Calculated properties

r2SCAN+U gives LiCoVF7 (P-1) a crystallographic density D_x of 3.70 g cm⁻³ and a decomposition energy (negative if stable) of 33 meV atom⁻¹.
optB86b-vdW gives Tl2AgAuS2 (P-1, No. 2) a crystallographic density D_x of 8.41 g cm⁻³ and a decomposition energy (negative if stable) of 25 meV atom⁻¹.
r²SCAN predicts that Na6Ga5As5O3 (R3m, No. 160) has a crystallographic density D_x of 4.17 g cm⁻³, a decomposition energy (negative if stable) of 25 meV atom⁻¹ and a cohesion energy of 3.28 eV atom⁻¹.
r²SCAN predicts that Ca3Cu3Ge4 (Cmcm, No. 63) has a crystallographic density D_x of 5.00 g cm⁻³, a decomposition energy (negative if stable) of 7 meV atom⁻¹, a cohesion energy of 3.85 eV atom⁻¹ and a Fermi-level density of states of 0.37 per eV per atom.
r²SCAN gives Re5Os3Pd4 (R3m, No. 160) a crystallographic density D_x of 18.33 g cm⁻³, a cohesion energy of 6.59 eV atom⁻¹ and a Fermi-level density of states of 0.86 per eV per atom.
r²SCAN predicts that Cu9O8 (Pmmm, No. 47) has a crystallographic density D_x of 6.27 g cm⁻³, a decomposition energy (negative if stable) of 37 meV atom⁻¹ and a cohesion energy of 4.09 eV atom⁻¹.
r²SCAN predicts that PbAu2O4 (I41/a, No. 88) has a crystallographic density D_x of 11.00 g cm⁻³, a decomposition energy (negative if stable) of -98 meV atom⁻¹ and a cohesion energy of 3.59 eV atom⁻¹.
GGA-PBE gives LiMnBi (P4/nmm, No. 129) a crystallographic density D_x of 7.09 g cm⁻³, a decomposition energy (negative if stable) of 135 meV atom⁻¹ and a cohesion energy of 2.80 eV atom⁻¹.
r²SCAN predicts that MgPd (P4/mmm, No. 123) has a crystallographic density D_x of 6.93 g cm⁻³, a cohesion energy of 3.62 eV atom⁻¹ and a Fermi-level density of states of 0.33 per eV per atom.
r²SCAN gives NaCaSiO3(OH) (P21, No. 4) a crystallographic density D_x of 2.80 g cm⁻³, a decomposition energy (negative if stable) of -9 meV atom⁻¹ and a cohesion energy of 5.32 eV atom⁻¹.
r²SCAN predicts that TmPtCu3In (P63/mmc, No. 194) has a crystallographic density D_x of 11.14 g cm⁻³ and a Fermi-level density of states of 0.383 per eV per atom.
r2SCAN+rVV10 predicts that Cs2SnAs2O6 (P-3m1, No. 164) has a crystallographic density D_x of 5.34 g cm⁻³, a decomposition energy (negative if stable) of 4 meV atom⁻¹ and a cohesion energy of 4.31 eV atom⁻¹.
r²SCAN gives Lu3BO6 (P21/c, No. 14) a crystallographic density D_x of 8.71 g cm⁻³, a decomposition energy (negative if stable) of 120 meV atom⁻¹ and a cohesion energy of 7.10 eV atom⁻¹.
r²SCAN predicts that K3SrFeO3 (Cmcm) has a crystallographic density D_x of 3.11 g cm⁻³, a decomposition energy (negative if stable) of 74 meV atom⁻¹ and a cohesion energy of 3.82 eV atom⁻¹.
r²SCAN gives ScMnNi4 (Cmmm) a crystallographic density D_x of 7.06 g cm⁻³, a decomposition energy (negative if stable) of 81 meV atom⁻¹, a cohesion energy of 4.60 eV atom⁻¹ and a Fermi-level density of states of 0.56 per eV per atom.
r²SCAN predicts that CdGeN2 (I-42d, No. 122) has a crystallographic density D_x of 6.78 g cm⁻³ and a cohesion energy of 3.73 eV atom⁻¹.
r²SCAN gives Ti4MoB2As (I4/mcm, No. 140) a crystallographic density D_x of 6.02 g cm⁻³, a decomposition energy (negative if stable) of -23 meV atom⁻¹, a cohesion energy of 5.81 eV atom⁻¹ and a Fermi-level density of states of 0.57 per eV per atom.
r2SCAN+U predicts that MnVO4 (Cc, No. 9) has a crystallographic density D_x of 4.47 g cm⁻³ and a decomposition energy (negative if stable) of 40 meV atom⁻¹.
r²SCAN predicts that cristobalite-type BPO4 (I-4) has a crystallographic density D_x of 2.79 g cm⁻³ and a cohesion energy of 5.97 eV atom⁻¹. As measured, it has a density of 2.76 g/cm³ (high-cristobalite type, flotation).
r2SCAN+rVV10 gives RbZn4As3 (P-6m2, No. 187) a crystallographic density D_x of 5.31 g cm⁻³, a decomposition energy (negative if stable) of 32 meV atom⁻¹ and a cohesion energy of 2.44 eV atom⁻¹.
r2SCAN+D4 gives PH3S (R3m, No. 160) a crystallographic density D_x of 1.67 g cm⁻³ and a decomposition energy (negative if stable) of -19 meV atom⁻¹.
r²SCAN predicts that K2CO3 (Pmmn) has a crystallographic density D_x of 2.19 g cm⁻³, a decomposition energy (negative if stable) of 56 meV atom⁻¹ and a cohesion energy of 4.83 eV atom⁻¹. In the lab, K2CO3 (monoclinic, P21/c) shows a density of 2.428 g/cm³ (292 K).
r²SCAN gives TlU2Se6 (Immm, No. 71) a crystallographic density D_x of 7.67 g cm⁻³, a decomposition energy (negative if stable) of 5 meV atom⁻¹, a cohesion energy of 4.32 eV atom⁻¹ and a Fermi-level density of states of 0.11 per eV per atom.
r²SCAN predicts that Ca2La6O9 (P-3m1) has a crystallographic density D_x of 5.38 g cm⁻³, a decomposition energy (negative if stable) of 70 meV atom⁻¹, a cohesion energy of 6.35 eV atom⁻¹ and a Fermi-level density of states of 0.28 per eV per atom.
r²SCAN predicts that Na3W4O13 (I4/mmm, No. 139) has a crystallographic density D_x of 6.93 g cm⁻³, a decomposition energy (negative if stable) of 41 meV atom⁻¹, a cohesion energy of 5.90 eV atom⁻¹ and a Fermi-level density of states of 0.06 per eV per atom.
r²SCAN predicts that V6ReSi (Pm-3) has a crystallographic density D_x of 8.14 g cm⁻³, a decomposition energy (negative if stable) of 47 meV atom⁻¹, a cohesion energy of 5.39 eV atom⁻¹ and a Fermi-level density of states of 0.67 per eV per atom.
r²SCAN gives AcCdInO4 (Pnma, No. 62) a crystallographic density D_x of 7.16 g cm⁻³, a decomposition energy (negative if stable) of 121 meV atom⁻¹ and a cohesion energy of 4.85 eV atom⁻¹.
r²SCAN predicts that Fe12CuN4 (Im-3) has a crystallographic density D_x of 7.12 g cm⁻³, a decomposition energy (negative if stable) of 93 meV atom⁻¹, a cohesion energy of 4.64 eV atom⁻¹ and a Fermi-level density of states of 0.38 per eV per atom.
GGA-PBE predicts that BaB2O3F2 (P321, No. 150) has a crystallographic density D_x of 4.50 g cm⁻³, a decomposition energy (negative if stable) of 55 meV atom⁻¹ and a cohesion energy of 6.16 eV atom⁻¹.
r²SCAN predicts that La2SnOS4 (Pbam, No. 55) has a crystallographic density D_x of 5.42 g cm⁻³ and a cohesion energy of 5.24 eV atom⁻¹.
r²SCAN predicts that Na3(O2)2 (P-4m2, No. 115) has a crystallographic density D_x of 2.46 g cm⁻³, a decomposition energy (negative if stable) of 35 meV atom⁻¹, a cohesion energy of 3.10 eV atom⁻¹ and a Fermi-level density of states of 0.32 per eV per atom.
r2SCAN+D4 predicts that Lu3TeS2Br3 (P21/m, No. 11) has a crystallographic density D_x of 5.83 g cm⁻³ and a decomposition energy (negative if stable) of 12 meV atom⁻¹.